W₂MoAl₃N₆ in P3m1, neutral missing nitrogen atom (site 2 of 6), 48-atom cell, from the pure elements by PBEsol => E_form 2.30 eV
Y₄Rh₃Pd in P4/mmm, neutral rhodium-on-palladium antisite defect, 32-atom cell, from the pure elements by HSE06 (remark: doubtful: it includes the strain energy of another functional's geometry) => E_form -0.02 eV
BaGa₃Si in I4mm, neutral gallium-on-silicon antisite defect, 45-atom cell, from the pure elements by HSE06 (remark: doubtful: it includes the strain energy of another functional's geometry) => E_form -0.44 eV
LaYInGa in P4mm, neutral indium-on-lanthanum antisite defect, 32-atom cell, from the pure elements by r2SCAN+D3(BJ)-ATM+SOC (remark: doubtful: it includes the strain energy of another functional's geometry) => E_form 0.76 eV
Bi2Sb2Se3Te3 in C2/m, neutral Se interstitial, 30-atom cell, from the pure elements by HSE06+D3(BJ) (remark: doubtful: it includes the strain energy of another functional's geometry) => E_form 0.75 eV
AcYTl2Se4 in P2/m, neutral Tl-on-Ac antisite, 32-atom cell, from the pure elements by r2SCAN-L (remark: doubtful: it includes the strain energy of another functional's geometry) => E_form 5.40 eV
Y₂Au₃AgGa₄ in P4̄m2, neutral missing gold atom (5-fold site), 30-atom cell, from the pure elements by PBEsol => E_form 1.49 eV
Cu₂SnCl₆, neutral missing copper atom in a sheet, 36-atom cell, from the pure elements by r2SCAN => E_form 0.08 eV
LaAuOS in Cmme, neutral La-on-Au antisite, 32-atom cell, from the pure elements by r2SCAN => E_form -1.67 eV
ScCuB in Cmcm, neutral missing copper atom, 30-atom cell, from the pure elements by PBEsol => E_form 1.28 eV
MgZn5S5Se in P3m1, neutral Se vacancy, 48-atom cell, from the pure elements by r2SCAN+rVV10 => E_form 3.83 eV
Sc₂Rh₅ZnB₂ in P4/mbm, neutral boron-on-zinc antisite defect, 40-atom cell, from the pure elements by SevenNet-l3i5 (machine-learned potential) => E_form 1.45 eV
Y₃AgIn₅ in P31m, neutral hydrogen interstitial defect, 27-atom cell, from the pure elements by PBEsol => E_form -0.17 eV
ZrTa₃Al₂C₂ in P3m1, neutral aluminum interstitial, 32-atom cell, from the pure elements by PBEsol => E_form 1.26 eV
In₄TeSe₂S in Pm, neutral oxygen interstitial defect, 32-atom cell, from the pure elements by LDA (remark: doubtful: it includes the strain energy of another functional's geometry) => E_form -2.01 eV
In₆GaSb₇ in P1, neutral antimony-on-indium antisite defect (site 6 of 6), 28-atom cell, from the pure elements by MACE-MPA-0 (machine-learned potential) => E_form 0.99 eV
VNbW2O10 in P4mm, neutral V-on-W antisite, 28-atom cell, from the pure elements by HSE06 (remark: doubtful: it includes the strain energy of another functional's geometry) => E_form -1.94 eV
La6Sn2Te3S in P-1, neutral Sn-on-Te antisite (site 1 of 2), 36-atom cell, from the pure elements by r2SCAN => E_form 1.95 eV
Ca₂SnBiO₆ in R3, neutral calcium interstitial, 30-atom cell, from the pure elements by r2SCAN+SOC => E_form -3.28 eV
orthorhombic La₂CoO₄ in Cmce, neutral missing oxygen atom (6-fold site), 28-atom cell, from the pure elements by BEEF-vdW (remark: doubtful: it includes the strain energy of another functional's geometry) => E_form 3.76 eV
Cu₂CdSnS₃Se in Cm, neutral missing copper atom, 32-atom cell, from the pure elements by PBEsol+D3 (remark: doubtful: it includes the strain energy of another functional's geometry) => E_form 0.78 eV
Sr₂Pd₃Ge in R3̄m, neutral palladium-on-germanium antisite defect, 24-atom cell, from the pure elements by r2SCAN => E_form 0.01 eV
Ta₃Nb₂VC₆ in C2/m, neutral missing niobium atom, 36-atom cell, from the pure elements by TM (remark: doubtful: it includes the strain energy of another functional's geometry) => E_form 4.71 eV
RbTlS in C2/m, neutral Rb vacancy, 36-atom cell, from the pure elements by r2SCAN+D3(BJ) => E_form 2.70 eV
CaLaCo4 in F-43m, neutral Ca vacancy, 24-atom cell, from the pure elements by r2SCAN => E_form -0.08 eV
triclinic hilgardite (Ca₂H₂B₅O₁₀Cl) in P1, neutral missing oxygen atom (site 2 of 10), 40-atom cell, from the pure elements by PBEsol => E_form 6.07 eV
CuAlSeTe in I2₁2₁2₁, neutral missing copper atom, 32-atom cell, from the pure elements by HSE06 (remark: doubtful: it includes the strain energy of another functional's geometry) => E_form 1.21 eV
In₃Al₃P₅As in P1, neutral missing phosphorus atom (site 2 of 5), 24-atom cell, from the pure elements by r2SCAN+rVV10 => E_form 3.30 eV
PtCu₃Zn₄ in Pmma, neutral missing zinc atom (site 1 of 2), 32-atom cell, from the pure elements by HSE06 (remark: doubtful: it includes the strain energy of another functional's geometry) => E_form 1.27 eV
Rb₂PbTe₂ in Ibam, neutral missing tellurium atom, 30-atom cell, from the pure elements by SCAN+rVV10 (remark: doubtful: it includes the strain energy of another functional's geometry) => E_form 2.22 eV
HfTa₅C₆ in C2/m, neutral carbon interstitial, 36-atom cell, from the pure elements by SG4 (remark: doubtful: it includes the strain energy of another functional's geometry) => E_form 4.80 eV
KFeCr₂O₈ in C2/m, neutral missing chromium atom, 36-atom cell, from the pure elements by r2SCAN+rVV10 (remark: not the ground state; doubtful: it includes the strain energy of another functional's geometry) => E_form 9.77 eV